compound & symmetry & system & method & remark & result \\
\hline
diamond-cubic Ge & Fd-3m & interstitial Ni & HSE & an unsure finite-size correction; a lower state may be missing; spin-orbit coupling matters here, and is left out; less sure for a partly filled d or f shell; a charge may not be stable; this method missed its lab check & transition level above valence band (+1/0) 0.07 eV; transition level below conduction band (+1/0) 0.69 eV \\
adlayer of PtCp on Si-terminated PtSi(011) (axes b < a < c) & - & supercell area of 1.58 nm² & rev-vdW-DF2 & lies above a mixture of thinner and denser layers in rev-vdW-DF2 & work function (1.3 per nm²) 3.95 eV; mean Bader charge per adsorbate (1.3 per nm²) -0.53 e \\
short-circuited Pt/PbTiO$_3$/Pt heterostructure (tetragonal P4mm film, all layers (001)-oriented) & - & 17 cation planes thick, ending in TiO2, fcc Pt strained to fit the film, abrupt single-domain model, with Zr in place of all the outermost cations at its top interface, polarized away from the top interface & LDA on r²SCAN+rVV10 geometries & not checked against measurements & shift of the top interface's electron barrier from the stoichiometric interface's -0.25 eV \\
gas-phase ion-pair formation e⁻ + S(OH)(OiPr) → S(OiPr)⁺ + OH⁻ + e⁻ & - & - & B2GP-PLYP-D3(BJ)//ωB97X-D3(BJ) & not checked against measurements & thermochemical threshold energy at 0 K 9.57 eV \\
gaseous Nb(NtBu)Cl & - & name: (tert-butylimido)chloroniobium & ωB97M-V without VV10//ωB97X-D3(BJ) & not checked against measurements & mean static electronic polarizability 20.2 Å³ \\
amorphous Si3N4 with 4.3 NH2 and 4.3 NH per nm² & - & etch step (*N)2(*NH)SiF + HF(g) + H2O(g) → (*N)(*NH)SiF2 + *NH + H2O(g) (HF breaking the Si-N back bond (to *N), with H2O as the proton's relay), at the Si that starts bonded to F at 1.61, N at 1.70, N at 1.78 and N at 1.82 Å, whose 1.78 Å bond breaks, 1.16 nm² cell & HSE06-D3(BJ)//r²SCAN+rVV10 & not checked against measurements; one patch of a glass that a learned potential made; one site of one small amorphous model; the surface is metastable, as it has a lower form & co-adsorption energy of both molecules before reaction (negative if bound) -1.30 eV; reaction energy (from the separated reactants to the separated products, at the best site found) -2.11 eV \\
clean Si(111)-2×2 with adatoms & - & band of the twist of SiH2 bonded to two Si (mixed with the rock of SiH3 bonded to Si; one mode per cell) at the reacting site after the step Si2H6(g) → Si2H5* + H* (at an adatom and the nearest rest atom (bare Si and bare Si)), 1.5 nm² cell & rev-vdW-DF2 & not checked against measurements; the product may have lower forms & infrared intensity (per cell, field normal to the surface) 3.4 km/mol \\
vacant O site near the boundary between non-crystalline Al$_2$O$_3$ and non-crystalline InGa$_3$Zn$_2$O$_8$ & - & 0.4 Å into the amorphous Al2O3 from interface 2, total charge +2, reaction: H in the O vacancy + H on a nearby anion → the vacancy + H2 & HISS & one path at one site in one model; the H2 is bound to the site; an end point may not be fully relaxed; the end is hardly a minimum; more than one step, with one saddle converged; not checked against measurements & reverse barrier 0.01 eV \\
amorphous HfOF$_2$ & - & reaction HfBr2* + F* + HBr(g) → HfBr3* + HF(g) at a top Hf atom (originally bonded to 6 F), 1.39 nm² supercell & rev-vdW-DF2//r²SCAN+rVV10 & not checked against measurements; a state may be metastable; one site of one small amorphous model & reaction energy of the ligand's uptake 0.44 eV \\
indium gallium zinc oxide & P2/m & Vac$_{Zn}$ center, cation-ordered structure, total magnetic moment 1 μB for q = -1 and 0 μB for q = -2 & r²SCAN & one charge is never the lowest (negative U); from an extrapolated curve; such barriers missed their lab check, and real ones can be far lower & Marcus capture barrier (electron capture at charge -1) 0.53 eV; classical capture barrier from the configuration-coordinate curves (hole capture at charge -2) 0.02 eV; Marcus capture barrier (hole capture at charge -2) 0.01 eV \\
α-aluminum(III) oxide & - & Cd$_{Al}$ center & DD-RSH-CAM & this charge state isn't settled & distance from the Cd atom to its nearest neighbour, O (charge -3) 2.18 Å; displacement of the Cd atom from the lattice site (charge -3) 0.35 Å \\
surface reaction between MoO$_2$Br$_2$* and BH$_2$* giving MoO$_2$Br* and BH$_2$Br* on molybdenum (111) & - & - & rev-vdW-DF2 & this method missed its lab check; only an estimate, as no saddle converged; a reactant or product has no intact minimum & activation barrier from the separately adsorbed reactants 1.57 eV \\
gas-phase dissociation MeCN⁺ → CH2CN⁺ + H & - & parent molecule: acetonitrile & ωB97M-V//ωB97X-D3(BJ) & not checked against measurements & dissociation energy at 0 K 2.42 eV \\
free pair of neutral cesium and iridium atoms & - & vs. E$_{cm}$, classical scattering on the repulsive part of V(r), lowest state found & scalar-relativistic MP2 & not checked against measurements & momentum-transfer cross section (at 100 eV) 5.67 Å²; momentum-transfer cross section (at 300 eV) 3.84 Å² \\
HfF4 adsorbed on bare Co(0001) & - & coverage 1.19 per nm², intact & vdW-DF2 & the same calculation in r2SCAN+rVV10 missed its lab check & adsorption energy (negative if bound) -0.34 eV \\
wurtzite zinc monoxide & - & (Vac$_{Zn}$–N$_{O}$) defect complex, charge 0, spin 1/2, about C1 symmetry, nucleus: Zn with 4 O at 1.93 to 2.07 Å, 2.9 Å from the atom with the most spin & HSE & this charge is never the stable one; the isotropic part lacks core polarization & principal ⁶⁷Zn hyperfine value (smallest in size) 0.75 MHz; principal ⁶⁷Zn hyperfine value (middle in size) 1.08 MHz; principal ⁶⁷Zn hyperfine value (largest in size) 2.50 MHz \\